First-principles data

carbon–tellurium neutral-atom pair in isolation, unrestricted formalism, lowest electronic state obtained | scalar-relativistic r2SCAN | twice the total spin projection (2S_z) at 0.45 Å 2 | twice the total spin projection (2S_z) at 0.5 Å 2 | twice the total spin projection (2S_z) at 0.6 Å 2 | twice the total spin projection (2S_z) at 0.7 Å 2 | twice the total spin projection (2S_z) at 0.8 Å 2 | twice the total spin projection (2S_z) at 0.9 Å 2
gaseous Ru(CO)(NH3)⁺, quartet, cation of: ammine(carbonyl)ruthenium | B2GP-PLYP-D3(BJ)//ωB97X-D3(BJ) (remark: a ground state's spin is unsure) | ΔE$_{el}$(quartet → doublet) 0.22 eV
In-Ga-Zn oxide (amorphous, 2:2:1 metal atomic ratio), O atom (bonded to 3 In and 1 Ga; to 2 In and 1 Ga without the defect; 2.56 Å from the defect) at interstitial H (charge -1; as a hydroxyl; nearest metals Ga at 2.4 Å, In at 2.6 Å, In at 2.7 Å, In at 3.2 Å and In at 3.2 Å) | LAK on r2SCAN geometries (remark: such values missed their lab check; a learned potential made the glass; metals trap two of the electrons, and in HSE06 such forms are almost never as stable as charge +1; includes a lasting rearrangement of the glass; the sign means little, as η is near 1) | ¹⁷O quadrupole coupling constant (C_Q) -4.68 MHz
gaseous Cu(hfac)2, 10 Pa in 100 Pa of N2, hfac: hexafluoroacetylacetonate | unimolecular rate theory on ωB97M-V//PBE0-D3(BJ) (remark: this method missed its lab check on main-group rates) | upper-limit log10 k$_{tot}$ (k$_{tot}$ in s⁻¹), single-step unimolecular dissociation, all channels, 100 °C -20.9 | upper-limit log10 k$_{tot}$ (k$_{tot}$ in s⁻¹), single-step unimolecular dissociation, all channels, 200 °C -12.0 | upper-limit log10 k$_{tot}$ (k$_{tot}$ in s⁻¹), single-step unimolecular dissociation, all channels, 300 °C -6.1 | upper-limit log10 k$_{tot}$ (k$_{tot}$ in s⁻¹), single-step unimolecular dissociation, all channels, 400 °C -2.0 | temperature at which the upper bound on the total single-step unimolecular decomposition rate constant reaches 0.01 s⁻¹ 400 °C